Computed values

Crystal; Symmetry; Method; Remark; Result
CaIn5O8; F-43m; TM; doubtful: the k-mesh, or the interpolation on it, may be too coarse; density of states within about 0.4 eV of the Fermi energy 0.101 states/eV per atom
Al5GaPAs2Sb3; No. 8; HSE06; -; "crystallographic density Dx 4.082 g/cc; average nearest-neighbor distance 2.481 Å; lattice parameter a 13.79 Å; unit-cell parameter b 4.161 Å; lattice constant c 11.76 Å; lattice angle β of the conventional cell 115.2 °"